{"compound": "amorphous InGaZnO_x (In/Ga/Zn molar ratio 1/2/1)", "system": "O atom (bonded to 2 In and 1 Ga; 2.40 Å from the defect) at an O vacancy (charge 0; the missing O was bonded to 3 Ga; nearest metals Ga at 1.6 Å, Ga at 1.8 Å, Ga at 2.4 Å, Zn at 2.7 Å and Ga at 3.5 Å)", "method": "HSE06 on r²SCAN geometries", "remark": "such values missed their lab check; a learned potential made the glass", "nuclear quadrupole coupling constant C_Q of ¹⁷O [MHz]": 5.09}
{"compound": "tetragonal LiRhSn4", "space_group": "I4/mcm, No. 140", "system": "r2SCAN-relaxed structure", "method": "r²SCAN+SOC", "⟨vF⟩ [×10⁵ m/s]": 7.05}
{"compound": "InGaZnO4 quenched into the amorphous state at 270 K ps⁻¹", "system": "O atom (bonded to 2 In and 1 Ga; 3.01 Å from the defect) at an O vacancy holding two H (charge 0; as two H on metals; the missing O was bonded to 2 In, 1 Ga and 1 Zn; nearest metals Ga at 1.8 Å, In at 2.2 Å, In at 2.3 Å, Zn at 2.3 Å and In at 3.6 Å)", "method": "LAK on r²SCAN geometries", "remark": "such values missed their lab check; a learned potential made the glass", "nuclear quadrupole coupling constant C_Q of ¹⁷O [MHz]": 4.28}
{"compound": "CH3 on the (110) surface of molybdenum", "method": "rev-vdW-DF2", "minimum adsorbate–surface C–Mo distance [Å]": 2.28, "d_max(C-H) within the adsorbate [Å]": 1.13}
{"compound": "amorphous In-Zn-O with In:Zn = 1:1", "system": "Zn atom (neighbours O at 1.90, 1.95 and 2.00 Å; H at 1.69 Å; nearest metal In at 3.06 Å; 1.69 Å from the defect) at interstitial H (charge -1; as H on metal; nearest metals Zn at 1.7 Å, In at 1.8 Å, Zn at 2.5 Å, In at 2.8 Å and Zn at 3.3 Å)", "method": "LAK on r²SCAN geometries", "remark": "such values missed their lab check; a learned potential made the glass; usually not the lowest form at this charge", "electric quadrupole interaction constant C_Q(⁶⁷Zn) [MHz]": -17.6, "EFG asymmetry parameter η": 0.84}
{"compound": "cubic Rh", "space_group": "Fm-3m, No. 225", "system": "diffusion of the Al_{Rh}-Vac_{Rh} complex, path: the lowest for long-range travel", "method": "DFT-PBEsol", "remark": "a rival form or path lies close; this method missed its lab check", "diffusion barrier at -1.5% volume change under isotropic (hydrostatic) strain [eV]": 1.831, "diffusion barrier at +1.5% volume change under isotropic (hydrostatic) strain [eV]": 1.723, "lowest migration barrier over all orientations under -2% biaxial strain in the (111) plane [eV]": 1.799, "lowest migration barrier over all orientations under +2% biaxial strain in the (111) plane [eV]": 1.614, "activation energy for migration in the most favorable orientation, uniaxially stressed along [100] to -1% strain [eV]": 1.740, "activation energy for migration in the most favorable orientation, uniaxially stressed along [100] to +1% strain [eV]": 1.672}
{"compound": "MgO(100), bare before modification, with each of 0.7 O per nm² replaced by 2 Cl", "system": "reaction O(surface) + Cl2(g) → 2 Cl(surface) + 1/2 O2(g), 1.41 nm² supercell", "method": "rev-vdW-DF2//r²SCAN+rVV10", "remark": "not checked against measurements", "mean ΔE_rxn from zero up to this coverage [eV]": 0.03}
{"compound": "interstitial C atom at the TiN(111)/C54-TiSi2(001) coincidence interface with Ti termination on the TiN side", "system": "solute density one per 1.38 nm², 7:19 coincidence cell, 4.2° rotation, TiN strained by -3.1% and -3.6%, cell setting with a shortest and c longest", "method": "DFT-PBEsol", "remark": "the same calculation in r2SCAN missed its lab check; an idealized interface, with no sites tried inside the TiN; the host has moments that may be an artifact; the interface was relaxed in a higher electronic state; the conductor would break within itself first", "change in ideal work of separation per segregant atom, Rice-Wang thermodynamic model, segregant on the TiN fracture surface (negative if embrittling) [eV]": 0.62}
{"compound": "tetragonal Al3Nb", "space_group": "I4/mmm, No. 139", "system": "antisite Nb on the Al sublattice, Al site (2b) in the TiAl3-type structure", "method": "PBEsol + defect scattering theory", "remark": "not checked against measurements; only the initial slope, as a whole at.% may add far less; may not be converged with the cell's size", "Δρ0,avg/c in the dilute limit [μΩ cm per at.%]": 144}
{"compound": "gas-phase dissociation Htriaz⁻ → CH3CHNNNHCH(CH3)2 + CH3⁻", "system": "parent molecule: 1,3-diisopropyltriazene", "method": "ωB97M-V//ωB97X-D3(BJ)", "remark": "not checked against measurements; more diffuse functions might bind the anion more; the ion is at best metastable", "reaction energy for dissociation at 0 K [eV]": 2.28}
{"compound": "Mo adatom on pseudomorphic 2 ML Ag/W(110)", "method": "transition-state theory on r²SCAN+rVV10", "remark": "not checked against measurements; a lower site may have been missed; the added element's arrangement is assumed", "jump rate per path along the easiest diffusion direction at 25 °C [s⁻¹]": 4.1e+08, "jump rate per path along the easiest diffusion direction at 100 °C [s⁻¹]": 2.3e+09, "jump rate per path along the easiest diffusion direction at 250 °C [s⁻¹]": 1.6e+10, "jump rate per path along the easiest diffusion direction at 400 °C [s⁻¹]": 4.7e+10}
{"compound": "B-doped silica glass with B/Si = 4/15 (simulated as Si30B8O72)", "system": "one Ar atom, min.-energy site, 1 cell, d(center–nearest atom) = 3.39 Å in pristine glass, min. contact d(Ar···O) = 3.41 Å", "method": "rev-vdW-DF2 on r²SCAN+rVV10 geometries", "remark": "not checked against measurements; the glass is a bond-switching model", "solution energy (relative to the free gas, negative if bound) [eV]": -0.27}
{"compound": "asymmetric 44.4° grain boundary (1 -11 5)/(-1 -1 1) (Σ21) in fcc Ir", "method": "PBEsol+SOC + Landauer transport", "remark": "the same calculation in r2SCAN missed its lab check", "RA [fΩ m²]": 0.646, "average reflection probability R for electrons incident from the (1 -11 5) grain [%]": 56.6, "average reflection probability R for electrons incident from the (-1 -1 1) grain [%]": 53.2, "G/A (Landauer) [×10¹⁵ S/m²]": 0.8499}
{"compound": "alpha-Al2O3", "space_group": "R-3c", "system": "Mg on Al's site next to interstitial H, charge -1, spin 1/2, about C3 symmetry, nucleus: O with 4 Al at 1.88 to 1.99 Å and 1 H at 2.03 Å, 2.03 Å from the atom with the most spin, mean of 3 alike", "method": "DFT-HSE06", "remark": "this charge is never the stable one", "p-orbital spin population in the atom's PAW sphere [electrons]": 0.045}
{"compound": "the gas-phase dissociation POI → PI + O", "method": "CCSD(T)//ωB97X-D3(BJ)", "remark": "not checked against measurements", "D_0 [eV]": 6.23}
{"compound": "perovskite SrTiO3 with 1 Mg for Ti and 1 O vacancy in 4 formula units", "system": "lowest arrangement found, stress-free, space group Pm, pseudocubic axes a ≤ b ≤ c", "method": "DFT (LDA)", "remark": "the same calculation in r2SCAN+rVV10 missed its lab check; the cell is polar, so this may be a frozen ferroelectric's response; omits the quantum motion that keeps real SrTiO3 non-polar", "polar soft-mode frequency ωSM along a [cm^-1]": 131, "soft-mode frequency ωs in the b direction [cm^-1]": 51, "polar soft-mode frequency ωSM along c [cm^-1]": 48, "fraction of the a-axis ionic permittivity due to the soft mode": 0.19, "relative contribution of the soft mode to the lattice dielectric constant along b": 0.41, "soft-mode fraction of the ionic dielectric constant along c": 0.63}